Within DFT (PBEsol), the (112) symmetric tilt grain boundary about the [1-10] axis in θ-CuAl2, with P replacing Al (1.21 at/nm² of solute) (remark: not checked against measurements; may include another fault beside the boundary; a lower structure may exist) is found to have a minimum E_seg with respect to an equivalent bulk CuAl2 site (negative if bound) of -0.28 eV.